NiInBi in P6₃mc by DFT (PBEsol) → computed band gap 0.00 eV
MgGeSe₃ in R3̄ by DFT-LDA → volume 21.9 Å³/atom
La2PtRhP2 in P-6m2 by SevenNet-l3i5 (machine-learned potential) → formation energy -1.33 eV/atom
Y₃PdAg₂ in P3̄m1 by r2SCAN meta-GGA → volume 23.0 Å³/atom
B2 NiMn in Pm-3m, +0.8% uniaxial strain along [110] by HSE06 hybrid DFT → density of states within about 0.2 eV of the Fermi level 0.134 states/eV per atom, spin polarisation near the Fermi level 100 %, largest spin moment on one atom 4.074 μB, energy relative to the unstrained cell 0.368 meV/atom, uniaxial stress, positive in tension 1.489 GPa
YNiSi in P6̄m2 by SevenNet-l3i5 (machine-learned potential) (remark: doubtful: it relaxed to a cell whose proportions differ from the given one's by over 8%) → lowest optical phonon at the zone centre (negative if imaginary) 123.5 cm⁻¹
Pt₃STe₃Se₂ in R3 by HSE06+D3(BJ) → volume 20.4 Å³/atom
Na₂CdSe₂ in P3m1 by SOGGA → electron effective mass 0.09 m_e
Ta2Nb2W4BC3 in Cm by r2SCAN meta-GGA → volume 13.3 Å³/atom
Ba₄InGa₅Si₂ in Imm2 by r2SCAN+D3(BJ)-ATM → volume 28.4 Å³/atom
CsCuS in Cmcm, +2.4% uniaxial strain along [010] by HSE06 hybrid DFT → computed smallest direct gap 2.689 eV
Sc6In3PN2 in C2/m by r2SCAN+SOC → density of states within about 0.4 eV of the Fermi level 0.406 states/eV per atom
Zr₃Co₄Zn in R3̄m by MACE-MPA-0 (machine-learned potential) → bulk modulus 143 GPa
GeB₂Se₄ in I422 by DFT-LDA → formation energy -0.07 eV/atom
Ti4V2C3 in P31m by HISS → volume 11.9 Å³/atom
Sr₂AuCu in Fm3̄m by DFT (PBEsol) → volume 25.9 Å³/atom